Simulation summary

compound & symmetry & case & functional & formation energy [eV] \\
\hline
RuIr3 & Pm-3m & neutral Ru vacancy, 32-atom cell, Ru-rich & GGA-PBEsol & 1.84 \\
At6 La1 Li3 & C2 & neutral vacant At site (Va$_\text{At}$) (site 3 of 3), 30-atom cell, from the pure elements & GGA-PBEsol & 3.16 \\